Crystal  Case  Functional  Remark  Integrated IR absorption intensity per cell, polarised along the surface normal [km/mol]
α-cristobalite SiO2(101) with 4.9 single silanols per nm²  band of the bend of OH bonded to Hf and Si (one mode per cell) at the reacting site before the step O-HfCl3* + glycol → O-HfCl2(OCH2CH2OH)* + HCl (earlier: HfCl4 binds at O-H and loses Cl as HCl), 1.6 nm² cell  r2SCAN+rVV10  not checked against measurements  140